First-principles data

HSEsol run on cubic ZnZrF6 finished: theoretical max. energy gap near EF = 8.586 eV, theoretical gap between the highest occupied and lowest unoccupied levels = 8.586 eV
GFN1-xTB (tight binding) run on monoclinic GeSi2N4 in P2_1/m, monoclinic, V_N^× (site 3 of 4), 28-atom host supercell (remark: doubtful) finished: theoretical max. energy gap near EF = 1.068 eV